compound  case  method  remark  domain-wall binding energy of the defect (positive = bound) [eV]  unsigned energy difference of the defect between the two domains [eV]
substitutional Fe atom occupying the Li site at the (11-20) wall between 180° domains in R3c LiNbO3  Y domain wall, defect in charge state +2 at fractional (0.25, 0.25, 0.25) of the non-polar rhombohedral parent cell, 82 Å² of wall area per defect  PBEsol on r2SCAN+rVV10 geometries  not checked against measurements; uncorrected for its images' field, which can attract the wall  0.035  0.001